Compound  Space group  Functional  Result
Rh5FeTi2  Pbam  r²SCAN  formation energy per atom -0.6 eV/atom
Al3Pd12Ni  P4/mmm  r²SCAN  cell volume per atom 14 Å³ per atom
PtRhNiV  I-4m2  r²SCAN  Re εr at 633 nm wavelength 6.8; imaginary relative permittivity (2nk) at 633 nm 53
Al9Fe3La  C2/m  r²SCAN with spin–orbit coupling  spin magnetization 0.29 T